## Si(SiH₃)F₂-H + OH⁻ + N(CH₃)₄⁺ (aq), Si-H bond cleavage (Si cluster), with 3 extra waters treated explicitly, 1 mol L⁻¹ preassembled etchant, via an associative path other than the lowest path identified
r2SCAN-D4/SMD//B3LYP-D4 results
remark: this method missed its lab check; rough, as a constrained structure stands in for a saddle
Gibbs energy of activation at 25 °C taken as the largest increase from the reactants or any preceding minimum: 48.3 kJ/mol